First-principles data

At the HSE06 level, Pu2SOF2 (P-4m2) (P-4m2 order with 100% unlike pairs) (remark: doubtful: it includes the strain energy of another functional's geometry) shows an energy relative to the P-4m2 order with 33% unlike pairs of -170.2 meV/atom.
According to HSE06, hexagonal In2La (P6/mmm) (on the lattice of GdIn2) has a density of states within about 0.2 eV of the Fermi level of 0.476 states/eV per atom and a mean Fermi velocity of 5.723 10⁵ m/s.
At the MACE-MPA-0 (machine-learned potential) level, Ti2ScN (R3m) shows a shear modulus (Hill average) of 64.41 GPa, a Young's modulus (Hill average) of 165.9 GPa, an elastic constant C11 of 263.0 GPa, an elastic constant C12 of 85.63 GPa, an elastic constant C13 of 62.69 GPa and an elastic constant C33 of 233.1 GPa.
At the HSE06 level, monoclinic Ni4Hf8As3P (Cm) shows a density of states within about 0.4 eV of the Fermi level of 0.434 states/eV per atom.